[r2SCAN+D3(BJ)] (11-20) AlInPSb surface (R3m), t_film = 8.5 Å (remark: doubtful: it includes the strain energy of another functional's geometry): γ_surf = 0.75 J m⁻²
[PBEsol] Ti2Co3Al3 (R3m), (11-20) surface, 6.9 Å film: average nearest-neighbor distance = 2.461 Å, distance between the top and bottom atomic planes of the slab = 5.809 Å, shortest interatomic distance = 2.220 Å
[PET-OMat-S+D3(BJ) (machine-learned potential)] BiSbSTe₂ (C2/m), two-dimensional (2D) nanosheet, number of layers: 1: cleaving energy = 0.35 J m⁻²
[PBEsol] In4B2As5P (P1): crystal density = 5.574 g/cc, average nearest-neighbor distance = 2.234 Å, a-axis length = 6.840 Å, b lattice parameter = 6.856 Å, c = 6.941 Å, avg. NN distance (As) = 2.129 Å